* a-Ga2O3, reaction Ga-O + NH3 → Ga-NH2 + H-O of one molecule with one Ga-O bond, at one 1.84 Å bond picked as typical, with the attacked Ga bonded to 4 O, and the leaving O to 3 Ga at angles of 114° and 114° to the bond, before the molecule comes: r²SCAN+rVV10 (remark: a learned potential made the glass) Bader charge on the attacked Ga atom 1.93 e, q_Bader(leaving O) -1.30 e